- ScWF6 (space group Fm-3m), neutral H interstitial, 32-atom cell, from the pure elements: mBEEF (remark: doubtful: it includes the strain energy of another functional's geometry) E<sub>f</sub> 2.05 eV
- lanthanum scandium aluminum oxide (La<sub>2</sub>ScAlO<sub>6</sub>) (space group #14), Ca substitutional on Sc (Ca<sub>Sc</sub>), 1 in every 4 substituted: HLE16 highest spin moment of any atom 0.103 Bohr magnetons
- ZrPt<sub>4</sub>Pd intermetallic (space group #63): r²SCAN unit-cell parameter a 3.951 angstrom, unit cell dimension b 11.96 angstrom, cell length c 8.076 angstrom, crystallographic density D<sub>x</sub> 17.02 g/cm3, mean NN distance 2.794 angstrom, shortest interatomic distance 2.783 angstrom
- CrCo<sub>3</sub> intermetallic (space group #194), (0001) facet, 7.8 Å thin film: GGA-PBEsol (remark: doubtful) mean NN distance 2.375 angstrom, separation of the film's two opposite outermost atomic planes 5.834 angstrom, shortest interatomic distance 2.369 angstrom
- NiCu<sub>5</sub>Al<sub>4</sub> intermetallic (space group #8), neutral missing Cu atom (v<sub>Cu</sub>) (next to 6 Al, 4 Cu and 2 Ni), supercell size: 30 atoms, reference: pure elements: PET-OMAD-S (machine-learned potential) E<sub>f</sub> 0.92 eV
- TlYSSe (space group #186), P substitutional on Se (P<sub>Se</sub>), 1 in every 8 substituted: r²SCAN unit-cell parameter a 4.088 angstrom, cell length c 15.19 angstrom, ⟨d<sub>NN</sub>⟩ (dopant site, 6-fold coordination) 2.924 angstrom, volume change per atom -0.716 %
- YAg<sub>7</sub>Al<sub>5</sub> intermetallic (space group #5), neutral Ag-on-Al antisite (Ag<sub>Al</sub>) (site 3 of 3), 26-atom simulation cell: GGA-PBEsol DOS near E<sub>F</sub> (about ±0.4 eV) 0.328 states/eV per atom
- (10-10) MgZn2-type Na<sub>2</sub>K surface, 12.7 Å thin film: r²SCAN mean NN distance 3.908 angstrom, separation of the film's two opposite outermost atomic planes 10.75 angstrom, shortest interatomic distance 3.658 angstrom